compound	space group	system	method	remark	result
CH$_{3}$OH adsorbed on Ru(10$\bar{1}$5) precovered with 2,3-dimethylbutadiene at 1.2 molecules per nm²	-	1.69 nm² cell, dmbd: 2,3-dimethylbutadiene	r2SCAN+rVV10//rev-vdW-DF2	the same calculation in rev-vdW-DF2 missed its lab check on clean surfaces; the clean surface's cell may differ in width	adsorption energy relative to that on the clean surface (positive = destabilized) 0.09 eV
clean AlN(10-10)	-	reaction NH3(g) → NH2* + H* (dissociative adsorption; NH2 goes to the Al atom and H to the N atom) at two top atoms that face each other across a trough (bare Al and bare N), 1.23 nm² cell	RPBE//r2SCAN+rVV10	r2SCAN+rVV10 missed its lab check on barriers	E$_{a}$ (relative to the adsorbed state) 0.16 eV; apparent barrier referenced to separated reactants -1.21 eV; barrier for the reverse reaction 0.30 eV
gallium on the hafnium site near the interface of a-HfO$_{2}$ on a-InGa$_{3}$Zn$_{2}$O$_{8}$	-	1.5 Å into the amorphous HfO2 from interface 2, at a site bonded to 6 O	r2SCAN meta-GGA	one site in one model; a metastable level in HSE06; includes a wider rearrangement of the stack; the same calculation in HSE06 missed its lab check	defect level (0/-1) above E$_{V}$ of a-InGa$_{3}$Zn$_{2}$O$_{8}$ 0.40 eV
amorphous In-Zn mixed oxide with a molar In-to-Zn ratio of 1:2	-	O atom (bonded to 4 Zn; 2.44 Å from the defect) at interstitial H (charge +1; as a hydroxyl; nearest metals Zn at 2.4 Å, Zn at 2.4 Å, Zn at 2.5 Å, Zn at 2.6 Å and In at 2.8 Å)	r2SCAN meta-GGA	not checked against measurements; a learned potential made the glass; without the cell's charged background, about 0.2 eV higher per unit of positive charge; with the core hole its sign may differ	initial-state contribution to the O 1s binding energy shift from the average over O atoms in the defect-free film 0.18 eV; O 1s binding energy shift in the initial-state approximation, relative to the same atom without the defect 0.11 eV
V_O plus 2 N replacing 2 neighboring O, near the a-Al$_{2}$O$_{3}$/a-InGaZnO$_{4}$ heterointerface	-	0.6 Å into the amorphous Al2O3 from interface 1	r2SCAN meta-GGA	one site in one model; one charge is only metastable; involves a charge at which two N have bonded as N2 or its anion; the defect moves or rebonds away from this site; includes a wider rearrangement of the stack; an unsure charge correction; the same calculation in HSE06 missed its lab check	defect level (+6/+5) above E$_{V}$ of a-InGaZnO$_{4}$ 3.66 eV
polar orthorhombic (Pca21) Hf0.5Zr0.5O2 with Sc on 6.25% of the cation sites and H on 3.12% of the anion sites	-	stress-free, one quasi-random Hf15Zr15Sc2O62H2 cell, single domain, axis 1 the long one and 3 along the polarization as counted from fluorite	HSE06 hybrid DFT	not checked against measurements	33 component of the piezoelectric stress tensor e -1.18 C/m2; 31 component of the piezoelectric stress tensor e -1.76 C/m2; 32 component of the piezoelectric stress tensor e -1.51 C/m2; 15 component of the piezoelectric stress tensor e -0.30 C/m2; 24 component of the piezoelectric stress tensor e 0.50 C/m2
the first intermediate in the aqueous oxidation of the Si-P bond of SiH2(OH)-PH2 (a cluster model of phosphorus-doped silicon) by H2SO5	-	3 further explicit waters, etchant at 1 mol/L, its parts already together, multistep oxidation; at this point: with the bond whole after the oxidant has split	ωB97M-V/SMD//B3LYP-D4	-	Si(central)–P(leaving) Wiberg index 0.79; net atomic charge of the silicon centre from intrinsic atomic orbitals 1.03 e; IAO charge on the leaving P 0.94 e
wurtzite GaN	P63mc	Ca on Ga's site next to P on N's site, charge 0, spin 1/2, about C3v symmetry, nucleus: Ga with 4 N at 1.94 to 1.95 Å, 4.48 Å from the atom with the most spin, mean of 6 alike	PBEsol on HSE06 geometries	-	⁶⁹Ga quadrupole coupling constant 3.17 MHz; net unpaired spin inside the atomic Voronoi polyhedron 0.002 electrons
rutile SnO2	P42/mnm	Ca on Sn's site, charge -1, spin 1/2, about Cs symmetry, nucleus: Ca with 6 O at 2.19 to 2.37 Å, part of the defect, 2.37 Å from the atom with the most spin	DD-PBE0 on HSE06 geometries	the isotropic part lacks core polarization	a$_{iso}$ for calcium-43 2.37 MHz; anisotropic ⁴³Ca hyperfine constant b (A∥ = a + 2b) -0.11 MHz
rutile germania	No. 136	cobalt-for-germanium substitution, charge 0, spin 1/2, about D2h symmetry, nucleus: O with 3 Ge at 1.87 to 1.94 Å, 4.3 Å from the atom with the most spin, mean of 2 alike	DD-PBE0 on HSE06 geometries	-	isotropic ¹⁷O hyperfine constant A$_{iso}$ 0.46 MHz; A$_{dip}$(¹⁷O) (A∥ = A$_{iso}$ + 2A_dip) 0.75 MHz; oxygen-17 quadrupole coupling constant (QCC) 8.24 MHz; net unpaired spin inside the atomic Voronoi polyhedron -0.004 electrons
silicon	-	cobalt substitutional, charge -1	r2SCAN + T-matrix	not checked against measurements; rough, as its electronic state depends on the k-points; its structure depends on the supercell's size	lowest phonon scattering resonance frequency (sharp or broad) from phase-shift analysis 2.5 THz
low-density amorphous structure of InGaZnO$_{4}$ at 5.24 grams per cubic centimetre	-	O atom (neighbours Zn at 2.06 Å (which has 4 O), Ga at 2.09 Å (5 O), In at 2.15 Å (3 O), In at 2.19 Å (5 O); 4.33 Å from the defect) at an O vacancy holding one H (charge 0; as H on metal; the missing O was bonded to 2 In and 1 Ga; nearest metals Ga at 1.9 Å, In at 2.3 Å, In at 2.4 Å, In at 2.9 Å and Ga at 3.2 Å)	HSE06 on r2SCAN geometries	a learned potential made the glass; this form is never the stable one in HSE06	l = 0 component of the spin population in the atom's PAW augmentation sphere 0.012 electrons; l = 1 projected spin population in the atom's PAW augmentation sphere 0.060 electrons
reaction Co(tmeda)Cl2* → Co(tmeda)Cl* + Cl* on Co/Si-terminated CoSi(100) precovered with 10.2 H per nm²	-	1.56 nm² cell, tmeda: tetramethylethylenediamine	r2SCAN+rVV10//rev-vdW-DF2	the same calculation in rev-vdW-DF2 missed its lab check on clean surfaces' barriers; the energy of spin polarization is rev-vdW-DF2's; the slab's lower magnetic state isn't used; may be off by tenths of an eV, from the treatment of spin	forward barrier E$_{a}$,fwd, referenced to the adsorbed reactant 0.20 eV
amorphous In-Ga mixed oxide with a molar In-to-Ga ratio of 3:1	-	O atom (bonded to 3 In; 2.83 Å from the defect) at interstitial H (charge -1; as a hydroxyl; nearest metals Ga at 2.3 Å, In at 2.7 Å, In at 2.8 Å, In at 2.9 Å and In at 3.1 Å)	HSE06 on r2SCAN geometries	such values missed their lab check; a learned potential made the glass; metals trap two of the electrons, and in HSE06 such forms are almost never as stable as charge +1; includes a lasting rearrangement of the glass	oxygen-17 quadrupolar coupling C_Q 5.89 MHz
Zn$_{4}$SeS$_{3}$	No. 215	bromine-for-selenium substitution, an ordered alloy, with the pure elements as reservoirs	rev-vdW-DF2 with HSE06 band edges	not checked against measurements	defect formation energy E^f for a mid-gap Fermi level 0.32 eV; defect charge state q (E$_{F}$ at midgap) 1 e
tantalum mononitride	No. 189	C at a vacancy trap on the Ta sublattice, the lowest of the inequivalent Ta sites, C next to 1 N, host N displaced off the lattice sites	r2SCAN+rVV10 on rescaled r2SCAN geometries	not checked against measurements; the lowest interstitial has a host atom off its site, which may take a high barrier to reach; in the undisturbed crystal it would dissolve less, bind to vacancies much more strongly and perhaps move faster; includes the vacancy's move to another kind of site; a site further from the vacancy may bind it more	interstitial C–vacancy binding energy without zero-point correction (positive = attractive) -0.69 eV; E$_{b}$(C–vacancy) for interstitial C (positive = bound, incl. r²SCAN ZPE) -0.68 eV
gaseous Se(NEtMe)2	-	name: bis(ethylmethylamido)selenium	r2SCAN-D4//ωB97X-D3(BJ)	not checked against measurements	vertical IP 7.43 eV; EA_ad (anion is a loosely bound fragment complex) 0.33 eV; anion VDE (anion is a weakly bound complex of fragments) 2.04 eV
a free-standing (-111) film of 6 cation layers cut from monoclinic (P21/c) ZrO2	-	bare, doped with 1 Sn for Zr per 44 Å² cell, dopants in the second cation layer	r2SCAN+rVV10	not checked against measurements	average bond-vector change from doping in cation layer 1, counting from the doped side 0.03 Å; average bond-vector change from doping in cation layer 2, counting from the doped side 0.05 Å; average bond-vector change from doping in cation layer 3, counting from the doped side 0.01 Å; average bond-vector change from doping in cation layer 4, counting from the doped side 0.01 Å; average bond-vector change from doping in cation layer 5, counting from the doped side 0.00 Å; average bond-vector change from doping in cation layer 6, counting from the doped side 0.00 Å
rutile-phase GeO$_{2}$ (space group P42/mnm) with 2.08% of the Ge atoms replaced by Sb (7.5×10²⁰ cm⁻³)	-	periodic array of neutral dopants, at the undoped r2SCAN lattice, no spin-orbit coupling	r2SCAN meta-GGA	not checked against measurements	penetration of the Fermi level into the rigid conduction band of the undoped host filled with as many electrons 0.896 eV; Fermi-level density of states N(E$_{F}$) for the same number of electrons in rigid host bands 1.5e+21 per eV per cm³
entrance-channel complex of the gas-phase In(C$_{2}$H$_{5}$)(CH$_{3}$)$_{2}$ + Zn(C$_{2}$H$_{5}$)$_{2}$ → In(C$_{2}$H$_{5}$)$_{2}$(CH$_{3}$) + Zn(C$_{2}$H$_{5}$)(CH$_{3}$) exchange reaction	-	singlet	ωB97X-D3(BJ)	-	relative entropy at 298 K and 1 bar (vs. separated reactants) -194.9 J/(mol K); Hirshfeld fragment charge (first reactant) -0.08 e
amorphous phase of In-Ga-Zn-O with 4:1:1 cation stoichiometry	-	O atom (bonded to 4 In at 2.05 to 2.53 Å), defect-free, quenched sample 7	r2SCAN with semicore states	such values missed their lab check; a learned potential made the glass	oxygen-17 quadrupolar coupling C_Q -3.12 MHz
gaseous MgCp2(OH2)	-	name: aquabis(cyclopentadienyl)magnesium	binary-encounter-Bethe (BEB) theory on Hartree-Fock orbitals with an ωB97M-V threshold	not checked against measurements	ionization rate constant K$_{iz}$ for Maxwellian electrons at T$_{e}$ = 2 eV 1.8e-15 m³/s; ionization rate constant K$_{iz}$ for Maxwellian electrons at T$_{e}$ = 3 eV 1e-14 m³/s; ionization rate constant K$_{iz}$ for Maxwellian electrons at T$_{e}$ = 5 eV 4.9e-14 m³/s; ionization rate constant K$_{iz}$ for Maxwellian electrons at T$_{e}$ = 10 eV 2.1e-13 m³/s
reaction AlH(EtCp)* → AlH* + (EtCp)* on Al-terminated NiAl(100)	-	-	harmonic transition-state theory on r2SCAN+rVV10//rev-vdW-DF2	the same calculation in rev-vdW-DF2 missed its lab check on barriers; the barrier may be far too high, as the path may not begin at the reactant's lowest pose; no saddle, as the path falls straight to the products	log10 of the reverse reaction rate per site in s⁻¹ at unit coverages and 300 °C 0.4
interstitial boron just below the molybdenum (100) surface	-	1.3 B atoms/nm², most stable site up to 2.15 Å deep	RPBE on rescaled rev-vdW-DF2 geometries	the same calculation in rev-vdW-DF2 missed its lab check on pure metals; a host atom moved far off its site; metastable, as a structure with a displaced host atom lies lower	incorporation energy of B with μ_B = E(BH$_{3}$) − 3/2 E(H$_{2}$) (gas-phase molecules, negative when exothermic) -0.48 eV; energy relative to the adsorbed state B* 1.60 eV